DFT results

Task: estimate the HSE result for trigonal MgCdS₂ (P3m1).
Answer: a 4.098 angstrom, unit-cell parameter c 6.626 angstrom, ρ 3.461 g/cm³, average nearest-neighbor distance 2.479 angstrom, shortest Mg–neighbor distance in the first coordination shell 2.456 angstrom and longest Mg–X distance (X = first-shell neighbor) 2.475 angstrom

Q: What does r²SCAN give for Rh4CuZnGa2 (P4/mmm) (P4/mmm order with 100% unlike pairs)?
A: The a is 4.218 angstrom, the unit-cell parameter c is 5.959 angstrom, the ρ is 10.65 g/cm³ and the average nearest-neighbor distance is 2.581 angstrom.

Measurements on In2Se (phase not stated) find a density of 6.17 g/cm³.
Task: estimate the GGA-PBEsol result for monoclinic diindium selenide (C2/m).
Answer: a 11.88 angstrom, b-axis length 4.348 angstrom, unit-cell parameter c 7.961 angstrom, ρ 6.511 g/cm³, average nearest-neighbor distance 2.814 angstrom and conventional unit cell angle β 130.1 degrees

Task: estimate the r²SCAN result for rhombohedral In₄GaSb₅ (R3̄m) (at 2 GPa).
Answer: a 4.225 angstrom, unit-cell parameter c 51.29 angstrom, ρ 7.148 g/cm³, average nearest-neighbor distance 2.957 angstrom, shortest Sb–neighbor distance in the first coordination shell 2.866 angstrom and longest Sb–X distance (X = first-shell neighbor) 3.031 angstrom

Task: estimate the HSE result for monoclinic AgCd₂InSe₄ (Cm).
Answer: a 15.88 angstrom, b-axis length 4.317 angstrom, unit-cell parameter c 7.525 angstrom, ρ 5.526 g/cm³, average nearest-neighbor distance 2.606 angstrom and conventional unit cell angle β 117.2 degrees

Task: estimate the r²SCAN result for tetragonal Ba₂In₇Sn (P4̄m2) (at 0.5 GPa).
Answer: a 5.060 angstrom, unit-cell parameter c 11.83 angstrom, ρ 6.564 g/cm³, average nearest-neighbor distance 3.083 angstrom, shortest Ba–neighbor distance in the first coordination shell 3.845 angstrom and longest Ba–X distance (X = first-shell neighbor) 3.896 angstrom

Q: What does rVV10 give for C32H26N2O4 (P-1)?
A: The a is 4.478 angstrom, the b-axis length is 8.981 angstrom, the unit-cell parameter c is 14.22 angstrom, the ρ is 1.510 g/cm³ and the average nearest-neighbor distance is 1.181 angstrom.

Task: estimate the rVV10 result for triclinic C₈H₁₄O₄ (P1) (at 2 GPa).
Answer: a 5.483 angstrom, b-axis length 5.739 angstrom, unit-cell parameter c 6.388 angstrom, ρ 1.527 g/cm³, average nearest-neighbor distance 1.104 angstrom and shortest C–neighbor distance in the first coordination shell 1.094 angstrom